DFT results

CaSbSe2F [P4/nmm, no. 129] by r2SCAN+rVV10 => Ca–F nearest-neighbor distance 2.37 Å, Sb–Se nearest-neighbor distance 2.53 Å
KTlUCl6 [P-31c, no. 163] by r2SCAN+U => U–Cl nearest-neighbor distance 2.64 Å, K–Cl nearest-neighbor distance 3.14 Å, Tl–Cl nearest-neighbor distance 3.23 Å
TiAuIn2 [P4/mmm, no. 123] by r²SCAN => Au–In nearest-neighbor distance 2.98 Å, Ti–In nearest-neighbor distance 2.98 Å
NiRhBi6 [C2/m, no. 12] by r2SCAN+rVV10 => Ni–Bi nearest-neighbor distance 2.64 Å, Rh–Bi nearest-neighbor distance 2.70 Å
La4SiTeS2 [P2/m, no. 10] by r2SCAN+rVV10 => La–S nearest-neighbor distance 2.94 Å, La–Si nearest-neighbor distance 3.03 Å, La–Te nearest-neighbor distance 3.17 Å
NiRh4Ga3 [Pmmm, no. 47] by r²SCAN => Rh–Ga nearest-neighbor distance 2.53 Å, Ni–Rh nearest-neighbor distance 2.58 Å
LaGaAl [P-6m2, no. 187] by r²SCAN => Ga–Al nearest-neighbor distance 2.52 Å, La–Ga nearest-neighbor distance 3.38 Å
MoFe3Ni12 [P4/mmm, no. 123] by r²SCAN => Fe–Ni nearest-neighbor distance 2.46 Å, shortest Ni–Ni bond length 2.49 Å, Mo–Ni nearest-neighbor distance 2.50 Å
VWPt2 [Cmmm, no. 65] by r²SCAN => shortest Pt–Pt bond length 2.70 Å, V–W nearest-neighbor distance 2.70 Å
Ba2CaCuGa2F14 [C2/c, no. 15] by r2SCAN+U => Ga–F nearest-neighbor distance 1.86 Å, Cu–F nearest-neighbor distance 1.87 Å, Ca–F nearest-neighbor distance 2.26 Å, Ba–F nearest-neighbor distance 2.68 Å
Eu2GeO4(CO3) [P-1, no. 2] by r²SCAN => C–O nearest-neighbor distance 1.28 Å, Ge–O nearest-neighbor distance 1.73 Å, Eu–O nearest-neighbor distance 2.30 Å
La2NbIr4Si3 [P-4m2, no. 115] by r²SCAN => Ir–Si nearest-neighbor distance 2.45 Å, Nb–Ir nearest-neighbor distance 2.55 Å, La–Ir nearest-neighbor distance 3.20 Å
Sr9Pb3N2 [P-3m1, no. 164] by r²SCAN => Sr–N nearest-neighbor distance 2.48 Å, Sr–Pb nearest-neighbor distance 3.72 Å
Rb3TlF7 [Cm, no. 8] by r²SCAN => Tl–F nearest-neighbor distance 2.16 Å, Rb–F nearest-neighbor distance 2.71 Å
Ti11Ir4Ga9 [Cmmm, no. 65] by r²SCAN => Ti–Ir nearest-neighbor distance 2.57 Å, shortest Ga–Ga bond length 2.63 Å, Ir–Ga nearest-neighbor distance 2.65 Å, Ti–Ga nearest-neighbor distance 2.76 Å
CoRhPd4 [C2/m, no. 12] by r²SCAN => shortest Co–Co bond length 2.57 Å, Co–Pd nearest-neighbor distance 2.60 Å, shortest Pd–Pd bond length 2.65 Å, Rh–Pd nearest-neighbor distance 2.72 Å
Hf4O [Cmce] by r²SCAN => Hf–O nearest-neighbor distance 2.24 Å
BiGaO3 [Cm] by r²SCAN => Ga–O nearest-neighbor distance 1.82 Å, Bi–O nearest-neighbor distance 2.22 Å
Pb2HgCrO6 [P-1] by r2SCAN+rVV10 => Cr–O nearest-neighbor distance 1.64 Å, Hg–O nearest-neighbor distance 1.99 Å, Pb–O nearest-neighbor distance 2.25 Å
EuPd2Si2 [I4/mmm, no. 139] by r²SCAN => shortest Si–Si bond length 2.42 Å, Pd–Si nearest-neighbor distance 2.47 Å, Eu–Si nearest-neighbor distance 3.23 Å
MnPt8 [I4/mmm, no. 139] by r²SCAN => shortest Pt–Pt bond length 2.73 Å, Mn–Pt nearest-neighbor distance 2.75 Å
ScZr2TaO [P4/mmm] by r²SCAN => Sc–O nearest-neighbor distance 2.13 Å, Zr–O nearest-neighbor distance 2.27 Å, Zr–Ta nearest-neighbor distance 3.12 Å
MgAg4As2 [R-3m] by r²SCAN => Ag–As nearest-neighbor distance 2.71 Å, Mg–As nearest-neighbor distance 2.97 Å
Ba2RhZn4 [I4/mmm, no. 139] by r²SCAN => Rh–Zn nearest-neighbor distance 2.37 Å, Ba–Zn nearest-neighbor distance 3.44 Å
Rh4Zn3Sn [R-3m, no. 166] by r²SCAN => Rh–Zn nearest-neighbor distance 2.55 Å, Rh–Sn nearest-neighbor distance 2.64 Å
Y4SbAsS2 [P2/m, no. 10] by r²SCAN => Y–S nearest-neighbor distance 2.80 Å, Y–As nearest-neighbor distance 2.88 Å, Y–Sb nearest-neighbor distance 2.98 Å
Fr2PdC2 [P-3m1, no. 164] by r²SCAN => shortest C–C bond length 1.26 Å, Pd–C nearest-neighbor distance 2.01 Å, Fr–C nearest-neighbor distance 3.40 Å
VIrP [Pnma, no. 62] by r²SCAN => Ir–P nearest-neighbor distance 2.28 Å, V–P nearest-neighbor distance 2.47 Å
Sr5Ca3MnFe7O24 [Cm] by r2SCAN+U => Fe–O nearest-neighbor distance 1.88 Å, Mn–O nearest-neighbor distance 1.89 Å, Ca–O nearest-neighbor distance 2.43 Å, Sr–O nearest-neighbor distance 2.49 Å
Zr2ZnSi [P2_1/m, no. 11] by r²SCAN => Zn–Si nearest-neighbor distance 2.45 Å, Zr–Si nearest-neighbor distance 2.76 Å
C5H4CaN2O5 [P2_1/c, no. 14] by r2SCAN+rVV10 => O–H nearest-neighbor distance 0.97 Å, N–H nearest-neighbor distance 1.04 Å, C–H nearest-neighbor distance 1.08 Å, C–O nearest-neighbor distance 1.26 Å, C–N nearest-neighbor distance 1.32 Å, Ca–O nearest-neighbor distance 2.31 Å
Na3SmMn3O3(AsO4)3 [P63/m] by r2SCAN+U => As–O nearest-neighbor distance 1.66 Å, Mn–O nearest-neighbor distance 1.89 Å, Na–O nearest-neighbor distance 2.28 Å, Sm–O nearest-neighbor distance 2.50 Å